DFT results

r2SCAN meta-GGA run on devitrite (Ca3Na2O16Si6) finished: elastic constant (C11) = 175 GPa, elastic constant (C12) = 43.7 GPa, elastic constant (C13) = 33.8 GPa, elastic constant (C22) = 146 GPa, elastic constant (C23) = 44.7 GPa, elastic constant (C33) = 108 GPa